Computed values

TaReS3Te in P3m1, trigonal was studied in HSE06+D3(BJ), where its magnetic moment per atom equals 0.10 μB per atom.

Within DFT (r2SCAN), ordered CuGaS1.5Se0.5 in R3m, rhombohedral is found to have a density of states within about 0.2 eV of the Fermi energy of 0.540 states/eV per atom.

Within vdW-DF3-opt2, AlB2P2Sb in P3m1, trigonal is found to have an E_f of -0.01 eV/atom.

Ag2ZrP2 in P-3m1, trigonal was studied in HSE12s+SOC, where its minimum optical phonon frequency ω_min at the Γ point (imaginary modes negative) equals 77.47 cm^-1.

Within r²SCAN+rVV10, Sb2Se3 in P-3m1, trigonal is found to have a calculated band-gap energy of 0.26 eV. Experiment gives Sb2Se3 (Pnma) a band gap of 1.2 eV (300 K).

Within DFT (r2SCAN), ScHfCu2 in I4/mmm, tetragonal is found to have a product of resistivity and electron mean free path in the ab plane of 10.39 10⁻¹⁶ Ω m² and a ρλ along the c-axis of 10.21 10⁻¹⁶ Ω m².

Within M05-2X, ordered Ga0.25Al0.75P0.25As0.75 in Amm2, orthorhombic (ε_biax = -3% in the (001) plane) is found to have a calculated band-gap energy of 3.72 eV.

Within rVV10, ordered In0.5Ga0.5SbSeTe2 in Pm, monoclinic is found to have a mass density of 6.004 g/cm³, a mean distance to the closest neighbouring atom of 2.858 Å, an a-axis lattice constant of 7.368 Å, a unit-cell parameter b of 4.160 Å, a c lattice constant of 10.08 Å and a β (conventional cell) of 101.1 °.

Sc3Cu2Zn in P4/mmm, tetragonal (uniaxial strain ∥ [110]: +0.5%) was studied in hybrid DFT (HSE06), where its average volume per atom equals 18.0 Å³ per atom.

Sr3In4 in Immm, orthorhombic was studied in DFT-PBEsol (remark: doubtful: it relaxed to a cell whose proportions differ from the given one's by over 8%), where its density of states within about 0.2 eV of the Fermi energy equals 0.480 states/eV per atom, its polycrystalline shear modulus in the Voigt-Reuss-Hill approximation equals 20.77 GPa, its Hill-averaged Young's modulus equals 50.95 GPa, its νH equals 0.227, its longitudinal sound velocity vl (polycrystalline) equals 3.287 km s⁻¹ and its aggregate shear-wave velocity VS equals 1.954 km s⁻¹.

Within DFT (LDA), VPd2Pt in P4/mmm, tetragonal (ε_biax = -1.6% in the (100) plane) is found to have a magnetic moment per atom of 0.30 μB per atom.

Within SevenNet-0 (machine-learned potential), CdMg4S4Se in I-4m2 is found to have a C44 of 27.44 GPa, a νH of 0.335, a longitudinal sound velocity vl (polycrystalline) of 5.232 km s⁻¹, an aggregate shear-wave velocity VS of 2.605 km s⁻¹ and an elastic-constant Debye temperature TD of 299.8 K.

LaAg2Ga2 in I4/mmm was studied in rev-vdW-DF2, where its calculated band-gap energy equals 0.00 eV.

LiNbO3 in P-1, triclinic was studied in MACE-MPA-0 (machine-learned potential), where its E_f equals -2.61 eV/atom. Experiment gives LiNbO3 (R3c) a formation enthalpy of -1338 kJ/mol.

Within hybrid DFT (HSE06), ordered Mg0.5Zn0.5Se0.5Te0.5 in R3m, rhombohedral is found to have a calculated lowest direct band-gap energy E_dir of 2.484 eV.

Within DFT (r2SCAN), K2CdSiO4 in I-4 is found to have a me* of 0.47 mₑ.

Within PET-OMAD-S (machine-learned potential), VPd2Ag in P4/mmm, tetragonal is found to have a bulk modulus of 169 GPa.

Within DFT (r2SCAN), ordered Mg0.2Hg0.8Se0.8Te0.2 in I-4m2, tetragonal (ε_biax = +2.4% in the (001) plane) is found to have a minimum optical phonon frequency ω_min at the Γ point (imaginary modes negative) of 13.67 cm^-1.

CdSnPAs in R3m, rhombohedral was studied in DFT (LDA), where its E_f equals -0.05 eV/atom.

NbNiSi in I4/mmm, tetragonal was studied in TM (remark: doubtful: it includes the strain energy of another functional's geometry), where its E_f equals -0.81 eV/atom.

Within SOGGA, KNaZn2Sb2 in P-3m1 is found to have a C13 of 11.00 GPa, a C33 of 19.55 GPa, a C44 of 14.05 GPa, a νH of 0.203, a longitudinal sound velocity vl (polycrystalline) of 3.514 km s⁻¹ and an aggregate shear-wave velocity VS of 2.146 km s⁻¹.

Within hybrid DFT (HSE06), Cs2NaZnF6 in Fm-3m (at 4 GPa) (remark: doubtful: the average over energy may be far from the value at the Fermi level itself, and can even change the other way) is found to have a density of states within about 0.2 eV of the Fermi energy of 0.822 states/eV per atom.

MoTa4NbC6 in P3m1, trigonal was studied in DFT-PBEsol, where its calculated band-gap energy equals 0.00 eV.

NbNi2Ag in P4/mmm, tetragonal was studied in hybrid DFT (HSE06) (remark: without LO-TO splitting), where its highest optical phonon frequency at Γ equals 233 cm^-1.